{"formula": "LaPd₂O₄", "sg": "I4₁/a", "case": "neutral Pd vacancy (VPd), 28-atom cell", "xc": "HISS", "density of states within about 0.4 eV of the Fermi level [states/eV per atom]": 0.268}
{"formula": "Ca₃Pd₂", "sg": "P4/mbm", "case": "(1 0 0) slab, 15.4 Å film", "xc": "HISS", "remark": "doubtful", "density of states within about 0.2 eV of the Fermi level [states/eV per atom]": 0.422}
{"formula": "CrSn4Se8", "sg": "R-3m", "case": "neutral B interstitial, 26-atom cell", "xc": "HSE12s", "net spin moment of the cell [μB]": 6.813, "largest spin moment on one atom [μB]": 3.488}
{"formula": "MnCo₁₀Ni", "sg": "Pmm2", "xc": "HSE", "theoretical band gap [eV]": 0.0}
{"formula": "RuZn₃", "sg": "I4/mmm", "case": "(1 0 0) slab, 5.6 Å film", "xc": "PET-MAD-S 1.6 (machine-learned potential)", "surface energy [J/m²]": 1.8}
{"formula": "ordered W₀.₄Mo₀.₆S₀.₄Se₁.₆", "case": "Al at the Mo position (AlMo) (site 3 of 3) in a sheet, 1 in 6", "xc": "r²SCAN", "largest spin moment on one atom [μB]": 0.829}
{"formula": "ordered AlP₀.₇₅As₀.₂₅", "sg": "Amm2", "case": "neutral P self-interstitial (Pᵢ), 32-atom cell", "xc": "PBEsol+D3(BJ)", "theoretical gap between filled and empty levels [eV]": 0.000}
{"formula": "Co₂PtSi₂", "sg": "P4/mbm", "case": "(1 0 0) slab, 16.5 Å film", "xc": "HSE", "remark": "doubtful: it includes the strain energy of another functional's geometry", "surface energy [J/m²]": 2.2}